* AuS2Br [C2221]: SCAN+rVV10 theoretical band gap 1.13 eV
* C4H5NO4S [#2], biaxial ε_∥ = +4.5%, (001) plane: HSE06+D3 theoretical band gap 5.06 eV
* ordered Cd0.375Hg0.625O [#1], at p = 8 GPa: GAM theoretical band gap 0.73 eV
* C10H18Br2N4S2Sn [#2]: r²SCAN theoretical band gap 3.82 eV
* HfSnS2Te2 [#164], biaxial ε_∥ = -2%, (0001) plane: rev-vdW-DF2 theoretical band gap 0.00 eV
* ZrTaNi2Ge4 [#99], sheared by +2.4% between the [001] and [100] axes: DFT-LDA theoretical band gap 0.00 eV
* Mo3S4Se2 [#8], biaxial ε_∥ = +1.5%, (001) plane: OFR2 theoretical band gap 1.02 eV
* InSeCl7 [#1]: PBEsol+D3(BJ) theoretical band gap 2.97 eV
* ordered Sn0.5Ge0.5O2 [#119]: GW (G0W0 from PBE) theoretical band gap 3.35 eV
* K2NiPbO4 [#10], opposite spins on successive (001) layers: GGA-PBEsol theoretical band gap 0.45 eV
* SrNiO2 [#123]: r²SCAN theoretical band gap 0.00 eV
* Mg8SeTe7 [Pmm2], +4.5% uniaxial strain along [010]: r²SCAN theoretical band gap 2.70 eV